DFT results

With LAK on r2SCAN geometries, we obtain for an O atom (bonded to 2 Ga and 1 Zn; to 2 Ga and 2 Zn without the defect; 2.22 Å from the defect) at an O vacancy (charge +2; the missing O was bonded to 1 In, 1 Ga and 1 Zn; nearest metals Ga at 2.1 Å, Zn at 2.1 Å, In at 2.5 Å, Ga at 3.0 Å and Zn at 3.4 Å) in a-InGaZnO4 (remark: such values missed their lab check; a learned potential made the glass) a NQCC C_Q for ¹⁷O of 3.90 MHz.